Calculated properties

Calculations on Hg2AsI (space group P3m1) with SevenNet-0 (machine-learned potential) yield a cell volume per atom of 30.6 Å³ per atom.
With PBEsol, we obtain for SnGeSi8 (space group R3m) an E_f of 0.08 eV atom⁻¹.
Calculations on W2CuAl5 (space group P4/mmm) with PBE yield a cell volume per atom of 14.8 Å³ per atom.
Calculations on LaCuZn (space group Imm2) with PBE yield an E_f of -0.29 eV atom⁻¹.
With PBE, we obtain for InB3Al2N6 (space group P3m1) a harmonic mean of the directional hole effective masses of 0.949 mₑ.
Calculations on Zr2SnSiO8 (space group I-4m2) (+2% biaxial strain in the (001) plane) with PBE yield a theoretical band gap of 3.31 eV.
With HSE06@PBE, we obtain for AgNaClBr (space group R3m) ((0001)-plane biaxial strain: +3%, cell clamped out of plane) a theoretical smallest direct gap of 3.534 eV.
Calculations on InBPSb (space group Pmm2) with PBE+D2 (remark: doubtful: it includes the strain energy of another functional's geometry) yield an E_f of 0.28 eV atom⁻¹.